Simulation summary

Task: estimate the r2SCAN, with faces that a learned potential relaxed and DFT didn't result for Li2Mg3F8 [C2/m].
Answer: formation energy of a 5 nm particle, from slabs that a learned potential relaxed and DFT didn't -3.556 eV per atom

Q: What does r²SCAN give for YHf4Bi [Cmcm, no. 63]?
A: The density is 11.38 g/cm³, the energy above competing phases is 65 meV/atom, the cohesive energy is 5.62 eV/atom and the states at Fermi level is 0.95 per eV per atom.